## low-density amorphous structure of InGaZnO4 at 4.75 grams per cubic centimetre, Ga atom (bonded to 4 O; 3.36 Å from the defect) at an O vacancy (charge 0; the missing O was bonded to 2 In and 1 Ga; nearest metals In at 1.5 Å, Ga at 1.9 Å, Zn at 3.0 Å, In at 3.1 Å and Ga at 3.4 Å)
DFT-r2SCAN results
remark: such values missed their lab check; a learned potential made the glass; includes a lasting rearrangement of the glass
C_Q (e²qQ/h) of ⁷¹Ga: -15.6 MHz
electric field gradient asymmetry parameter: 0.36